At the PBEsol+D3(BJ) level, aluminium monotelluride (AlTe) (space group R$\bar{3}$m, #166) (initial symmetry C2/m) shows a calculated direct band gap of 1.366 eV.